LAK on r2SCAN geometries predicts that an O atom (bonded to 3 In and 1 Ga; 2.89 Å from the defect) at interstitial H (charge +1; as a hydroxyl; nearest metals Zn at 2.5 Å, In at 2.6 Å, Ga at 2.6 Å, Zn at 2.6 Å and Zn at 2.8 Å) in InGaZnO4 in a low-density amorphous state at 4.75 g/cm³ (remark: such values missed their lab check; a learned potential made the glass; includes a lasting rearrangement of the glass) has a ¹⁷O C_Q of 1.05 MHz.
HSE06-D3(BJ)//r2SCAN+rVV10 predicts that the etch step (*Si)(*SiH)2SiF + HF(g) + H2O(g) → (*SiH)2SiF2 + *SiH + H2O(g) (HF breaking the Si-Si back bond, with H2O as the proton's relay) on H/Si(110) at a coverage of one H on every top-layer Si atom (1.25 nm² cell) (remark: its k-points omit Γ, so the gap may be too wide; the saddle covers only part of the step) has a calculated transition-state bandgap of the thin slab with surface states of 2.32 eV.
DD-RSH-CAM predicts that Fe on Ga's site in wurtzite GaN [P63mc] (remark: this method missed its lab check) has a minimum stable charge state of -1 e.
ωB97M-V without VV10//ωB97X-D3(BJ) gives gaseous BiS (name: bismuth monosulfide) an electric dipole moment of 3.22 D.